Computed values

Compound  Space group  System  Theory  Remark  Result
gaseous WMe⁻  -  anion of: methyltungsten  ωB97M-V//ωB97X-D3(BJ)  -  multiplicity of the electronic ground state 5
free-standing Janus MoSSe ML (2H) containing Se at one S site  -  -  rev-vdW-DF2  not checked against measurements  neutral-defect formation energy with μ_Se from solid Se and μ_S from α-S 0.35 eV
trigonal Al3Cu2  P-3m1  Cl interstitial (Cl_{i})  PBEsol + defect scattering theory  not checked against measurements; another form has nearly the same energy  Δρ_0,avg/c in the dilute limit 13.7 μΩ cm per at.%
gaseous GaI  -  name: gallium monoiodide  ωB97M-V without VV10//ωB97X-D3(BJ)  -  net dipole moment 2.59 D
bare Ru(0001) substrate  -  ordered monolayer of the sulfonic acid C4H10O3S (R-SO3H → RSO3* + ½ H2, R = butyl), surface density 3.97 molecules per nm², 1 in each cell  r2SCAN+rVV10 on rev-vdW-DF2 geometries  this kind of calculation missed its lab check; such changes were mostly too negative  coating-induced work function change -2.93 eV
bare α-Al2O3(0001)  -  C atom (bonded to 2 H, C and S) of intact adsorbed EtSH, coverage 0.73 per nm²  r2SCAN on r2SCAN+rVV10 geometries  -  Q_Bader of C (ground state) -0.10 e; final-state Bader charge of C, including the core-hole charge -1.08 e; adsorbate's uptake of Bader electrons in response to core ionisation (overstates the charge transfer) 0.11
Ta solute at the Σ11 (332)/[1-10] symmetrical tilt grain boundary of bcc Mo  -  replacing the least crowded molybdenum atom, one solute atom for every 0.93 nm²  r2SCAN  this method missed its lab check  solute segregation energy, referenced to a substitutional site in bulk Mo (negative values favour segregation) -0.11 eV
an antiparallel bilayer of HfSe2 on ZrSe2 in AbC AcB stacking  -  sites lettered from the bottom, anions in capitals, strained to a common lattice  rev-vdW-DF2 with spin-orbit coupling  not checked against measurements  absolute Γ-point VBM position (referenced to the vacuum above) -5.422 eV; layer 1 character of the valence-band maximum (bottom layer = 1) 81 %; layer 2 character of the valence-band maximum (bottom layer = 1) 19 %; M-point conduction-band minimum (CBM) measured from the upper-surface vacuum level -5.238 eV; layer-projected weight of the conduction band minimum (CBM) on layer 1 from the bottom 99 %; layer-projected weight of the conduction band minimum (CBM) on layer 2 from the bottom 1 %
orthorhombic Al3Ni5  Cmmm  Ni-rich by 0.2 at.%, lattice parameter a smaller than b  r2SCAN + transition-state theory with r2SCAN vibrations  this method missed its lab check on diffusion in compounds; a lower path may exist  activation energy for net-transport (not tracer) diffusion of Al along the b axis at 300 °C 3.41 eV; log₁₀ of the b-axis Al diffusivity for net mass transport (not the tracer diffusivity) in cm²/s at 100 °C -47.2; log₁₀ of the b-axis Al diffusivity for net mass transport (not the tracer diffusivity) in cm²/s at 300 °C -31.1; log₁₀ of the b-axis Al diffusivity for net mass transport (not the tracer diffusivity) in cm²/s at 400 °C -26.7; Arrhenius prefactor for net Al transport diffusivity (not tracer diffusivity) along b 0.06 cm²/s; ΔV* for Al diffusion ∥ b (net transport, not tracer) 0.80 atomic volumes
freestanding (001)-oriented HfO2 thin film 6 cation layers thick, cut from the ferroelectric orthorhombic Pca2_1 phase  -  polar axis [001], substitutions of 2 Cl for one O, 1 per side per 26 Å², surfaces named by the polarization before relaxation  HSE06 on r2SCAN+rVV10 geometries  not checked against measurements  E(parent bulk) − E(monoclinic P21/c bulk) 72.4 meV per cation
bixbyite In2O3  -  Fe-vacancy pair (Fe_{In}–Va_{In}), minimum-energy geometry along the jump path  r2SCAN  a rival form or path lies close; an unsure charge correction; not checked against measurements  relaxation volume ΔV_rel of the -3 charge state, Fermi energy at the valence band edge 1.5 Å^3; relaxation volume of the defect with charge -3, electron chemical potential at the CBM -14.7 Å^3
P21/c monoclinic HfO2 with cation-site Y (12.5%) and anion-site F (6.25%)  -  0 GPa, Hf28Y4O60F4 quasirandom supercell, single configuration  r2SCAN  -  orientationally averaged static dielectric constant, clamped cell 16.9; lowest principal low-frequency permittivity at constant strain, electronic plus ionic 14.5; middle eigenvalue of the static dielectric tensor at fixed strain 17.6; maximum principal value of the clamped static dielectric tensor (constant strain) 18.5
(111) SrF2  -  reaction Sr(acnac)* + F* → Sr vacancy + SrF(acnac)(g) (acnac = 4-iminopent-2-en-2-olate) at a top Sr atom (originally bonded to 7 F), 1.29 nm² surface cell  r2SCAN+rVV10  not checked against measurements  energy cost of releasing the etch product from the surface into the gas phase 5.83 eV
InGaZnO4  P2/m  Zn on Ga's site next to a vacancy of O, Ga and Zn ordered in rows, charge -1, on the O site with 2 Ga at 1.88 to 2.15 Å and 2 Zn at 1.97 Å, atom: Zn with 4 O at 2.04 to 2.21 Å, part of the defect  PBEsol ΔSCF on r2SCAN geometries  such values missed their lab check, which had only other elements  Zn 2p core-level shift (CLS) referenced to the ideal bulk crystal -0.41 eV
gaseous Mo(NtBu)Me  -  name: (tert-butylimido)(methyl)molybdenum  binary-encounter-Bethe (BEB) theory on Hartree-Fock orbitals with an ωB97M-V threshold  not checked against measurements; Hartree-Fock's electronic state may differ from DFT's  total electron ionization cross section at 8 eV 0.118 Å²; total electron ionization cross section at 10 eV 0.541 Å²; total electron ionization cross section at 12 eV 1.36 Å²; total electron ionization cross section at 15 eV 3.31 Å²; total electron ionization cross section at 20 eV 7.87 Å²; total electron ionization cross section at 30 eV 14.3 Å²
polar orthorhombic (Pca21) Hf0.5Zr0.5O2 with Ti on 6.25% of the cation sites  -  (111) film at -2% biaxial strain, one quasi-random Hf15Zr15Ti2O64 cell, uniform polarization reversal with the polar and spacer layers swapping roles  r2SCAN+rVV10  this method missed its lab check; real films switch at far lower fields  E_c,int from the path's maximum slope, forward direction 10.7 MV/cm; intrinsic E_c from the steepest slope of the path (backward) 10.4 MV/cm